Calculated properties

VMn2Ge (P4/mmm)
functional: DFT (PBEsol)
net moment: 0.2 μB/atom

In₂CuNaSe₄ (C2)
functional: hybrid DFT (HSE06)
theoretical band gap: 1.3 eV

CuCoAl (P-62m)
functional: DFT (PBEsol)
energy of formation: -0.1 eV/atom

Lu₂S₃ (Fddd)
functional: DFT (PBEsol)
remark: doubtful
extinction coefficient at 193 nm: 1.651

Co₉FeTi₂ (P4/mmm)
functional: DFT (r2SCAN)
remark: doubtful
lowest optical phonon at the zone centre (negative if imaginary): 112.2 cm⁻¹

ordered Cd₀.₇₅Zn₀.₂₅S (R3̄m), at 4 GPa
functional: DFT (r2SCAN)
lattice constant a: 3.730 Å
lattice constant c: 36.84 Å
density: 5.957 g/cm³
mean distance to the nearest neighbour: 2.626 Å
shortest distance from Zn to its first shell of neighbours: 2.547 Å
longest distance from Zn to its first shell of neighbours: 2.547 Å

PbCa₄SeI₂ (P2/m)
functional: SevenNet-0 (machine-learned potential)
remark: doubtful: it relaxed to a cell whose proportions differ from the given one's by over 8%; without LO-TO splitting
top optical phonon: 170 cm-1

Ti₃Si (Cmcm)
functional: DFT (r2SCAN)
energy of formation: -0.5 eV/atom

NbLa₄As₂Te (P2/m)
functional: r2SCAN+SOC
density of states within about 0.2 eV of the Fermi level: 0.939 states/eV per atom

NiMo₂W (P4/mmm)
functional: DFT (r2SCAN)
elastic constant C13: 243.2 GPa
elastic constant C33: 308.0 GPa
elastic constant C44: 143.6 GPa
Poisson's ratio (Hill average): 0.365
longitudinal speed of sound in a polycrystal: 5.433 km/s
transverse speed of sound in a polycrystal: 2.507 km/s

Co₄TiGe₃ (I4/mmm)
functional: AM05
energy of formation: -0.3 eV/atom

NiCo₃Fe₄ (I4/mmm)
functional: SOGGA11
remark: doubtful: it includes the strain energy of another functional's geometry
energy of formation: 0.1 eV/atom

La2Fe17 (R-3m), +1% biaxial strain in the (0001) plane
functional: hybrid DFT (HSE06)
net moment: 2.4 μB/atom

NaSbTe₂ (P1), P1 order with 58% unlike pairs
functional: DFT (LDA)
remark: doubtful: it includes the strain energy of another functional's geometry
energy relative to the C2/c order: -5.265 meV/atom

NiPtZr₂Si₂ (R3m)
functional: DFT (PBEsol)
volume: 17 Å³/atom

Ga₄GeO₄ (Cmc2₁)
functional: DFT (r2SCAN)
mean electron mass: 0.21 m_e